Computed values

crystal, space group, functional, result
Ta2CuTe4, Pm, DFT (r2SCAN), copper 3d occupation number per atom 9.8; Cu 3d-band center vs. EF (occupied states) -2.74 eV; tantalum 5d occupation number per atom 4.1; Ta 5d-band center vs. EF (occupied states) -2.36 eV; tellurium 5s occupation number per atom 1.8; Te 5s-band center vs. EF (occupied states) -11.67 eV
C20H24Cl4N6Zn2, P-1, r²SCAN+rVV10, nitrogen 2p occupation number per atom 3.6; band center ε_2p − E_VBM of occupied N states -3.40 eV; hydrogen 1s occupation number per atom 0.7; band center ε_1s − E_VBM of occupied H states -4.80 eV; zinc 3d occupation number per atom 10; band center ε_3d − E_VBM of occupied Zn states -4.55 eV
La2MnAu3Ge4, P-4m2, DFT (r2SCAN), lanthanum 5d occupation number per atom 2.1; La 5d-band center vs. EF (occupied states) -2.84 eV; lanthanum 4f occupation number per atom 0.2; La 4f-band center vs. EF (occupied states) -1.93 eV; manganese 3d occupation number per atom 5.5; Mn 3d-band center vs. EF (occupied states) -3.41 eV
La4As2PTe, P2/m, r²SCAN+rVV10, lanthanum 5d occupation number per atom 2.0; lanthanum 4f occupation number per atom 0.2; La 4f-band center vs. EF (occupied states) -2.12 eV; arsenic 4s occupation number per atom 1.5; As 4s-band center vs. EF (occupied states) -10.36 eV; arsenic 4p occupation number per atom 3.8